Simulation summary

Calculations on Al₃Ta₂ (P4/m) with rSCAN yield a near-Fermi-level density of states (DOS, window half-width ≈ 0.2 eV) of 0.409 states/eV per atom.

Calculations on Sr2CdSb2 (Cmc21) with DFT (r2SCAN) (remark: without LO-TO splitting) yield a maximum zone-center phonon frequency (no LO-TO splitting) of 153 cm^-1.